First-principles data

mBEEF predicts that Co4As4Te3Se (space group R3) (in the Ir4As4Te3Se lattice) has a theoretical band gap of 0.61 eV.
hybrid DFT (HSE06) predicts that HfSn3S6Se2 (space group C2) (in the TiSn3S6Se2 lattice) has a theoretical band gap of 0.88 eV.
DFT (r2SCAN) predicts that CrV2MoN4 (space group P-3m1) (P-3m1-type order, 9% pairs of dissimilar atoms) has a theoretical band gap of 0.00 eV.
DFT (r2SCAN) predicts that W2B (space group I4/mcm) (pressurized to 9 GPa) has a theoretical band gap of 0.00 eV. Experiment gives W2B (I4/mcm) at ambient pressure a band gap of 0 eV (a metal, no gap).
evGW@r2SCAN gives Sc6TeO12 (space group R-3) a theoretical band gap of 6.80 eV.
B3PW91 predicts that lithium niobite (LiNbO2) has a theoretical band gap of 2.87 eV.
hybrid DFT (HSE06) predicts that Ba3Ga2O6 (space group I4/mmm) (pressurized to 5 GPa) has a theoretical band gap of 2.58 eV.
DFT-LDA predicts that Mg7Zn (space group P-6m2) ([1-100] axis strained uniaxially by +1%) has a theoretical band gap of 0.00 eV.